First-principles data

According to HSE, Cd3BeS2Se2 (R3m) (+0.5% biaxial strain in the (10-10) plane) has a computed band gap of 1.77 eV.